Calculated properties

NH2 adsorbed on the hydroxylated monoclinic ZrO2 (001) surface (7.5 bridging OH/nm²), molecularly adsorbed at 0.93 per nm² | rev-vdW-DF2//r2SCAN+rVV10 (remark: not checked against measurements) | energy of adsorption, negative when adsorption is favorable -1.01 eV
(CH3)2NNH2 adsorbed on Ru(0001) precovered with 2.9 tmm per nm², 1.02 nm² cell, tmm: trimethylenemethane | optB88-vdW//rev-vdW-DF2 (remark: the same calculation in rev-vdW-DF2 missed its lab check on clean surfaces) | E_ad (negative = bound) -0.58 eV | change in adsorbate binding energy from the clean surface (positive = weakened, negative = strengthened) 1.23 eV
CH2CO adsorbed on Rh(100) | rev-vdW-DF2 (remark: this method missed its lab check) | E_ad (negative = bound) -2.27 eV | formation energy (gas-phase references: CH4, H2O, H2) 1.59 eV
atomic F adsorbed on Ru/Si-terminated CsCl-type RuSi(110) precovered with 14.4 Si per nm², slab area 0.97 × 10⁻¹⁴ cm² per cell | optB88-vdW//rev-vdW-DF2 (remark: the same calculation in rev-vdW-DF2 missed its lab check on clean surfaces; the surface itself rearranges) | E_ad (negative = bound) -5.26 eV | change in adsorbate binding energy from the clean surface (positive = weakened, negative = strengthened) -0.46 eV
NiCp2 adsorbed on Ir(111), with a quarter layer of O in fcc hollows (2×2), coverage 0.98 per nm², intact | vdW-DF2 (remark: not checked against measurements; partly dissociated, with a bond stretched by over 18%) | energy of adsorption, negative when adsorption is favorable -1.29 eV
O3 adsorbed on zinc-blende ZnS(110), with one H2S for each top Zn, a third of them split into SH and H, coverage 0.82 per nm², intact | RPBE-D3//r2SCAN+rVV10 (remark: not checked against measurements; at best metastable, as a reacted form is lower in r2SCAN+rVV10) | energy of adsorption, negative when adsorption is favorable -0.33 eV
HBr(ads) on bare α-phase Al2O3(1-102), molecularly adsorbed at 0.82 per nm² | r2SCAN+rVV10 (remark: not checked against measurements; at best metastable, as a reacted form is lower in r2SCAN+rVV10) | energy of adsorption, negative when adsorption is favorable -0.59 eV
N(CH3)3 adsorbed on Al/Cu-terminated θ-CuAl2(101) | r2SCAN+rVV10//rev-vdW-DF2 (remark: the same calculation in rev-vdW-DF2 missed its lab check) | E_ad (negative = bound) -1.25 eV | formation energy (gas-phase references: CH4, NH3, H2) 1.71 eV